formula; symmetry; case; method; density of states within about 0.4 eV of the Fermi level [states/eV per atom]
Ca2AuCuP2; #187; neutral V(P) (next to 3 Cu), 24-atom host supercell; r2SCAN+SOC; 0.282